Simulation summary

With r²SCAN+rVV10, we obtain for Ba₃Sb₂O (Cmcm, No. 63) a heat of formation of -1.73 eV per atom.
With r²SCAN, we obtain for Ac₂MgZrO₆ (P2₁/c, No. 14) a heat of formation of -3.59 eV per atom.
With r²SCAN, we obtain for Co₂₅Al₄ (I4̄3m, No. 217) a heat of formation of -0.07 eV per atom.
Calculations on Fe₂Ta₂O₇ (C2/m, No. 12) with r²SCAN+U yield a heat of formation of -2.52 eV per atom.
With r²SCAN, we obtain for BaCu3 (P63/mmc) a heat of formation of -0.03 eV per atom.
With r²SCAN, we obtain for Fe13Ni3 (Amm2) a heat of formation of -0.04 eV per atom.
Calculations on Cs₂ReOCl₅ (I4mm, No. 107) with r²SCAN+rVV10 yield a heat of formation of -1.73 eV per atom.
With r²SCAN+U, we obtain for W₂(PO₄)₃ (R3̄, No. 148) a heat of formation of -2.33 eV per atom.
Calculations on PbCoF4 (I41/a) with r²SCAN+U yield a heat of formation of -2.42 eV per atom.
With r²SCAN+U+rVV10, we obtain for V2AtCl5 (Pm) a heat of formation of -1.25 eV per atom.
With r²SCAN, we obtain for CaAg4Al8Si (P4mm) a heat of formation of -0.13 eV per atom.
With r²SCAN, we obtain for NiPdB (Fdd2) a heat of formation of -0.21 eV per atom.
With r²SCAN+rVV10, we obtain for K₃PaU₂Te₆ (C2/m, No. 12) a heat of formation of -1.21 eV per atom.
With r²SCAN+rVV10, we obtain for C₁₄H₁₃Cl₂NO₂S (P1̄, No. 2) a heat of formation of -0.16 eV per atom.
With r²SCAN+rVV10, we obtain for C₁₀H₁₆O₁₀Zn (P1̄, No. 2) a heat of formation of -0.70 eV per atom.
With r²SCAN, we obtain for La₂Ag₁₂Al₅ (R3̄m, No. 166) a heat of formation of -0.21 eV per atom.
With r²SCAN, we obtain for NaAcTi₂O₆ (Imm2, No. 44) a heat of formation of -3.32 eV per atom.
Calculations on MgUB₂O₇ (Pbcm, No. 57) with r²SCAN yield a heat of formation of -2.95 eV per atom.
Calculations on CsNp(AsO₄)₂ (P3̄, No. 147) with r²SCAN+U yield a heat of formation of -2.08 eV per atom.
With r²SCAN+rVV10, we obtain for Cs3LiTh2S6 (C2/m) a heat of formation of -1.93 eV per atom.
Calculations on ordered Sr₀.₅Ca₀.₅Pd₂Sn (P6̄m2, No. 187) with r²SCAN yield a heat of formation of -0.74 eV per atom.
Calculations on Zr4Pd3Pt (Pm) with r²SCAN yield a heat of formation of -0.81 eV per atom.
With r²SCAN+rVV10, we obtain for RbNaBeBr₄ (P2₁/m, No. 11) a heat of formation of -1.60 eV per atom.
Calculations on Hf₃Nb₂B₆ (Cmmm, No. 65) with r²SCAN yield a heat of formation of -0.89 eV per atom.